beta-silicon nitride (space group P63/m, #176), point defect Cr_Si, charge +1, spin 1/2, about Cs symmetry, nucleus: N with 2 Si at 1.76 Å and 1 Cr at 1.79 Å, 1.79 Å from the atom with the most spin by PBEsol on HSE06 geometries => ¹⁴N isotropic hyperfine coupling constant -2.98 MHz, ¹⁴N anisotropic hyperfine constant b (A∥ = a + 2b) 3.49 MHz, C_Q(¹⁴N) -1.39 MHz, local spin population from Voronoi analysis 0.056 electrons